Computed values

HSE06 (relaxed in HSE06) + transition-state theory with r²SCAN prefactors run on H at an interstitial site in amorphous In-Hf oxide (In:Hf = 5:1 at. ratio) (remark: a learned potential made the glass; the activation energy is too high, to judge by measurements on In-Ga-Zn oxides) finished: standard deviation over samples of the activation energy of the defect's diffusivity (charge +1, 100 to 400 °C) = 0.21 eV
HISS + transition-state theory with r²SCAN prefactors run on H_i in low-density a-InGaZnO4 (ρ = 4.75 g/cm³) (remark: a learned potential made the glass; the activation energy is too high, to judge by measurements) finished: standard deviation over samples of the activation energy of the defect's diffusivity (charge +1, 100 to 400 °C) = 0.29 eV
r²SCAN + transition-state theory run on interstitial H in amorphous In-Sn-Zn oxide (In:Sn:Zn = 4:1:1) (remark: a learned potential made the glass; the activation energy is too high, to judge by measurements on In-Ga-Zn oxides) finished: standard deviation over samples of the activation energy of the defect's diffusivity (charge +1, 100 to 400 °C) = 0.15 eV